crystal & space group & method & ρ(300 K) [μΩ·cm] \\
\hline
LaNiP & P63/mmc & r²SCAN & 68 \\
CuRh$_{2}$Se$_{4}$ (copper rhodium selenide) & Fd$\bar{3}$m & r²SCAN & 216 \\
NaSrCu2P2 & P-3m1 & r²SCAN & 14 \\
ScRhH (scandium rhodium hydride) & Pmma & r²SCAN & 11 \\